Within optB88-vdW, Au4S4IBr3 in No. 1 is found to have a formation enthalpy of -0.26 eV/atom. Within HSE, ScTa5 in No. 65 (remark: doubtful: it includes the strain energy of another functional's geometry) is found to have a formation enthalpy of 0.14 eV/atom. VSi in No. 198 was studied in SCAN, where its formation enthalpy equals -0.43 eV/atom. Within r²SCAN, Hf2CSn in No. 166 is found to have a formation enthalpy of -0.80 eV/atom. Within RPA@r2SCAN, Hf4TeSe3 in I4mm is found to have a formation enthalpy of -1.03 eV/atom. Within HSE, Sn3WS2Se3 in No. 156 (remark: doubtful: it includes the strain energy of another functional's geometry) is found to have a formation enthalpy of -0.12 eV/atom. Within PET-OMAD-S (machine-learned potential), CuY2ScN in No. 123 is found to have a formation enthalpy of -0.80 eV/atom. Mg3Zn4Se7 in R3 was studied in GGA-PBEsol, where its formation enthalpy equals -0.89 eV/atom. Within r²SCAN, BaTeI in Immm is found to have a formation enthalpy of -1.84 eV/atom. When InAsO4 (phase not stated) is measured, the formation enthalpy is -233.8 kcal/mol (298 K). Within r²SCAN, InAsO4 in No. 20 is found to have a formation enthalpy of -1.48 eV/atom. Within GGA-PBEsol, Y4N2Br3Cl3 in No. 8 is found to have a formation enthalpy of -2.13 eV/atom. Within optB88-vdW, Hf4VS6Se4 in No. 156 (remark: doubtful: it includes the strain energy of another functional's geometry) is found to have a formation enthalpy of -1.46 eV/atom. Within PET-MAD-S 1.6 (machine-learned potential), ordered AlAs0.5Sb0.5 in No. 31 is found to have a formation enthalpy of -0.41 eV/atom. Within GGA-PBEsol, ordered In0.5Al0.5Te in No. 140 is found to have a formation enthalpy of -0.35 eV/atom. IrPtGe in F-43m was studied in r²SCAN, where its formation enthalpy equals -0.29 eV/atom. brannerite-type CuV2O6 in No. 12 was studied in GGA-PBEsol, where its formation enthalpy equals -1.94 eV/atom. Pt3S2Se2Te2 in No. 156 was studied in HSE06+D3(BJ) (remark: doubtful: it relaxed to a cell whose proportions differ from the given one's by over 8%), where its formation enthalpy equals -0.45 eV/atom. Within DFT-LDA, ordered Mg0.25Zn0.75S in No. 215 is found to have a formation enthalpy of -1.04 eV/atom. Within AM05, Sc2NiBi in Amm2 is found to have a formation enthalpy of -0.45 eV/atom. SrZnF4 in I41/a was studied in HSE, where its formation enthalpy equals -3.29 eV/atom. ZnPd2In in Fm-3m was studied in LAK, where its formation enthalpy equals -0.50 eV/atom. Within DFT-LDA, Mg2Pt4Zn2B in No. 139 is found to have a formation enthalpy of -0.62 eV/atom. Within PET-OMAD-S (machine-learned potential), In2AlP3 in No. 156 is found to have a formation enthalpy of -0.30 eV/atom. ordered GaP0.8Sb0.2 in No. 160 was studied in r2SCAN+rVV10, where its formation enthalpy equals -0.40 eV/atom. Within HSE, Co4NbV3 in No. 139 is found to have a formation enthalpy of 0.27 eV/atom. Ca4SrO5 in I4/m was studied in SOGGA (remark: doubtful: it includes the strain energy of another functional's geometry), where its formation enthalpy equals -2.91 eV/atom. Zr2Nb2CN3 in No. 99 was studied in PET-OMAD-S (machine-learned potential), where its formation enthalpy equals -1.43 eV/atom. YZrNb2Ge2 in No. 99 was studied in GGA-PBEsol, where its formation enthalpy equals -0.70 eV/atom. Within GGA-PBEsol, Ca3SnF2 in No. 63 is found to have a formation enthalpy of -2.31 eV/atom. Within DFT-LDA, AgInCl4 in I-4 is found to have a formation enthalpy of -0.97 eV/atom. Within GGA-PBEsol, YPd3Al2 in No. 191 is found to have a formation enthalpy of -0.89 eV/atom. Within SCAN, ZrTaGaC in No. 164 (remark: doubtful: it includes the strain energy of another functional's geometry) is found to have a formation enthalpy of -0.69 eV/atom.